Simulation summary

Compound, Space group, System, Method, Remark, Result
Y2ScCu3, P4/mmm, "neutral Y vacancy, 24-atom cell, from the pure elements", hybrid DFT (HSE06), doubtful: it includes the strain energy of another functional's geometry, energy of formation 2.28 eV
ZrNi2Si2, I4/mmm, "Cu substituting for Ni, 1 in 10", hybrid DFT (HSE06), -, substitutional energy 0.77 eV
NiSi2, Fm-3m, "Re substituting for Ni, 1 in 8", optB88-vdW, doubtful: it includes the strain energy of another functional's geometry, substitutional energy 1.20 eV
rhodium manganese selenide (RhMnSe4), P2/m, "sheet, 2-layer slab", hybrid DFT (HSE06), doubtful: this k-mesh is coarse for a metal, WF 5.85 eV